First-principles data

DFT (PBE) predicts that KCuHfSe3 (Cmcm) has a net magnetic moment μ of 0.00 μB/atom.